Task: estimate the harmonic transition-state theory on optB88-vdW//rev-vdW-DF2 result for Al(CH3)ClF(ads) → Al(CH3)F(ads) + Cl(ads) on Al-terminated γ-TiAl(110) (remark: the same calculation in rev-vdW-DF2 missed its lab check on barriers).
Answer: 200 °C forward rate constant, log10(k/s⁻¹) 10.1, 300 °C forward rate constant, log10(k/s⁻¹) 10.5, 400 °C forward rate constant, log10(k/s⁻¹) 10.9, base-10 logarithm of the per-site reverse rate constant in s⁻¹ at 300 °C and unit coverages 12.1 and log10 of the probability of reaction per surface impingement from the gas at 300 °C 0.0

Q: What does ωB97M-V//PBE0-D3(BJ) give for the gas-phase reaction SiF3(dmp) → SiF3 + dmp (dmp: 3-dimethylaminopropyl) (remark: not checked against measurements)?
A: The BDE at 298 K is 441.3 kJ mol⁻¹, the Gibbs energy change on reaction at 298 K and 1 bar is 375 kJ mol⁻¹, the Gibbs energy change on reaction at 500 K and 1 bar is 330 kJ mol⁻¹ and the Gibbs energy change on reaction at 700 K and 1 bar is 286 kJ mol⁻¹.

Q: What does DD-r2SCAN give for Y_i in elemental silicon-I (energetically preferred configuration in each charge state)?
A: The diagonal component of the isotropic elastic dipole tensor, P_11 = P_22 = P_33 (charge state +3, E_F at VBM, positive for lattice expansion) is 17.4 eV.

Task: estimate the r2SCAN meta-GGA result for Ta on Ti's site in Pb2ZrTiO6 in R3m.
Answer: net atomic charge of Ta from Bader analysis, defect charge state +1 3.04 e